DFT results

YNaSTe in R3m / PBEsol / volume: 26.9 Å³/atom
monoclinic K3RbGe2As4 in Cm, +2% uniaxial strain along [100] / PBEsol / volume: 31.3 Å³/atom